Simulation summary

Crystal & Functional & Remark & Result \\
\hline
amorphous Si63B22Zn15 oxide & r2SCAN with HSE06's shift & a learned potential made the glass & theoretical Tauc-plot optical bandgap 5.687 eV; index of refraction at 633 nm 1.522 \\
amorphous Hf$_{0.48}$Zr$_{0.28}$Al$_{0.24}$O$_{1.88}$ & r2SCAN with HSE06's shift & a learned potential made the glass & theoretical Tauc-plot optical bandgap 5.318 eV; index of refraction at 633 nm 2.043 \\
amorphous Nb$_{0.54}$Ta$_{0.46}$O$_{2.5}$ & r2SCAN with HSE06's shift & a learned potential made the glass & theoretical Tauc-plot optical bandgap 4.167 eV; index of refraction at 633 nm 2.121 \\
amorphous Al$_{0.93}$Ti$_{0.07}$O$_{1.535}$ & r2SCAN with HSE06's shift & a learned potential made the glass & theoretical Tauc-plot optical bandgap 4.520 eV; index of refraction at 633 nm 1.720 \\
amorphous SiZrLaO$_{x}$ (Si:Zr:La = 83:12:5) & r2SCAN with HSE06's shift & a learned potential made the glass & theoretical Tauc-plot optical bandgap 5.972 eV; index of refraction at 633 nm 1.566 \\
amorphous Ge39Ga21Se40 & r2SCAN with HSE06's shift & a learned potential made the glass; this method failed a lab check: Tauc gap, between like materials & theoretical Tauc-plot optical bandgap 0.841 eV \\
amorphous Ge$_{0.25}$Sb$_{0.21}$Se$_{0.54}$ & r2SCAN with HSE06's shift & a learned potential made the glass; this method failed a lab check: Tauc gap, between like materials & theoretical Tauc-plot optical bandgap 1.066 eV \\
amorphous LaAlO$_{x}$N$_{y}$ (La:Al = 55:45, O:N = 60:40) & r2SCAN with HSE06's shift & a learned potential made the glass & theoretical Tauc-plot optical bandgap 3.322 eV; index of refraction at 633 nm 2.194 \\
amorphous SiZrO$_{x}$N$_{y}$ (Si:Zr = 83:17, O:N = 24:76) & r2SCAN with HSE06's shift & a learned potential made the glass & theoretical Tauc-plot optical bandgap 3.788 eV; index of refraction at 633 nm 2.062 \\
amorphous Ge$_{0.12}$As$_{0.23}$Sb$_{0.25}$Se$_{0.4}$ & r2SCAN with HSE06's shift & a learned potential made the glass; this method failed a lab check: Tauc gap, between like materials & theoretical Tauc-plot optical bandgap 1.096 eV \\
amorphous Ge$_{0.34}$As$_{0.35}$S$_{0.31}$ & r2SCAN with HSE06's shift & a learned potential made the glass; this method failed a lab check: Tauc gap, between like materials & theoretical Tauc-plot optical bandgap 0.852 eV \\
amorphous Ge$_{0.63}$Ta$_{0.32}$Ti$_{0.05}$O$_{2.16}$ & r2SCAN with HSE06's shift & a learned potential made the glass & theoretical Tauc-plot optical bandgap 5.014 eV; index of refraction at 633 nm 1.825 \\
amorphous Al$_{0.69}$Ba$_{0.31}$O$_{1.345}$ & r2SCAN with HSE06's shift & a learned potential made the glass & theoretical Tauc-plot optical bandgap 5.533 eV; index of refraction at 633 nm 1.697 \\
amorphous Ge$_{0.41}$Sb$_{0.27}$Te$_{0.07}$S$_{0.25}$ & r2SCAN with HSE06's shift & a learned potential made the glass; this method failed a lab check: Tauc gap, between like materials & theoretical Tauc-plot optical bandgap 0.325 eV \\
amorphous Al$_{0.56}$Nb$_{0.44}$O$_{x}$ & r2SCAN with HSE06's shift & a learned potential made the glass & theoretical Tauc-plot optical bandgap 4.495 eV; index of refraction at 633 nm 1.938 \\
amorphous Al$_{0.49}$Mg$_{0.26}$Si$_{0.13}$Y$_{0.12}$O$_{1.435}$ & r2SCAN with HSE06's shift & a learned potential made the glass & theoretical Tauc-plot optical bandgap 5.624 eV; index of refraction at 633 nm 1.692 \\